[optB88-vdW//r²SCAN+rVV10] bare Mo(110) slab, reaction MoO2Cl2 → MoOCl2* + O* at a full inhibitor layer of pyridine (bound by pyridine → C5H4N* + ½ H2; 4.6 per nm²), in-plane cell area 1.54 nm² (remark: not checked against measurements; other bonds change too; the inhibitors move aside, over an unknown barrier; the top may be a constrained point on the way into the layer; the top may be too high): E_TS relative to the separated reactants = -0.32 eV, inhibitor-induced shift in transition-state energy (inhibited minus uninhibited surface, each at its best site) = 4.31 eV